DFT-PBEsol gives La₂Mg₃Zn₃ [R3m, no. 160] a near-Fermi-level density of states (DOS, window half-width ≈ 0.4 eV) of 0.453 states/eV per atom.
DFT-r2SCAN gives CaPd₉Zr₂ [P4/mmm, no. 123] a near-Fermi-level density of states (DOS, window half-width ≈ 0.4 eV) of 0.364 states/eV per atom.